Simulation summary

Crystal  Space group  System  Method  Remark  Result
MnAlGe  -  (001)-oriented film, thickness: approx. 12 Å  DFT (PBE)  -  E_vac − EF 4.6 eV
Cd2SSe  No. 166  point defect Se_S⁰, calculated in a cell of 28 atoms  DFT (PBE)  -  mean radial displacement of the defect's first coordination shell (positive outward) 0.065 Å; maximum host-atom displacement 0.068 Å
4H-Ge  P63/mmc  (10-10) surface, 3.5 Å film, hydrogen-capped  HSE06 hybrid DFT  -  theoretical energy gap 2.4 eV
Sn3Si5  No. 160  point defect As_Si (site 4 of 5), +1.6% biaxial strain in the (0001) plane, 1/20 doping  DFT (PBEsol)  doubtful: it includes the strain energy of another functional's geometry  substitution energy 0.2 eV